Computed values

We ran transition-state theory on r2SCAN+rVV10 on the reaction Al-N + NH3 → Al-NH2 + H-N of one molecule with one Al-N bond in amorphous Al3O3N network (for cleavage of one typical Al–N bond of length 1.92 Å, Al center bound to 2 O and 2 N, departing N bound to 4 Al, angles at N of 100°, 101° and 113° to the bond) (remark: not checked against measurements; a learned potential made the glass; other bonds change too; the search is unsure in glasses with a metal; rough, as the saddle's unstable mode wasn't resolved; includes a lasting rearrangement of the glass; no tunnelling or back reaction) and found that its log10(r/s⁻¹) for the per-bond rate r at 400 °C and an equilibrium gas pressure of 1 bar is -21.7 and its log10(r/s⁻¹) for the per-bond rate r at 900 °C and an equilibrium gas pressure of 1 bar is -10.5.